an individual Ti atom on an uncovered AlN(10-10) substrate was studied in HSE06//r²SCAN+rVV10 (remark: the same calculation in r2SCAN+rVV10 missed its lab check on barriers; the adatom is metastable, as it's lower once it enters or rearranges the surface; assumes that the spin changes freely along the path), where its adatom migration barrier for hopping in the second most favorable direction equals 2.064 eV.
a lone Mo ad-atom on Al(110) was studied in r²SCAN+rVV10 (remark: this method missed its lab check on barriers; the adatom is metastable, as it's lower once it enters or rearranges the surface; a lower route may have been missed), where its adatom migration barrier for hopping in the second most favorable direction equals 2.197 eV.
Within HSE06//r²SCAN+rVV10, isolated Ag_ad on H:Si(100)-(2×1) (one Si–H bond per dimer atom) (remark: the same calculation in r2SCAN+rVV10 missed its lab check on barriers; it lies within the top layers, so is no ordinary adatom) is found to have an adatom migration barrier for hopping in the second most favorable direction of 0.486 eV.
a single Mo adatom on bare NiSi(010), in the setting Pnma, whose b is the shortest axis was studied in RPBE (remark: the same calculation in r2SCAN+rVV10 missed its lab check on barriers; probably depends on the cell's size; the thin slab distorts; the surface is metastable, as it has a lower form), where its adatom migration barrier for hopping in the second most favorable direction equals 2.782 eV.
Within rev-vdW-DF2, an individual O atom on an uncovered GaN(10-10) substrate (remark: the same calculation in r2SCAN+rVV10 missed its lab check on barriers) is found to have an adatom migration barrier for hopping in the second most favorable direction of 1.388 eV.
Within rev-vdW-DF2, one Ta adatom on TiN(111) fully covered with NH at the bulk-continuation N sites (remark: the same calculation in r2SCAN+rVV10 missed its lab check on barriers; the adatom is metastable, as it's lower once it enters or rearranges the surface; it may sink or react before it hops; it has partly or wholly broken a bond of the surface; an idealized termination) is found to have an adatom migration barrier for hopping in the second most favorable direction of 1.738 eV.
Within rev-vdW-DF2, one Cu adatom on bare c-TaN(100) (distorted) (remark: the same calculation in r2SCAN+rVV10 missed its lab check on barriers; a soft, vacancy-free slab, unlike the real crystal) is found to have an adatom migration barrier for hopping in the second most favorable direction of 0.228 eV.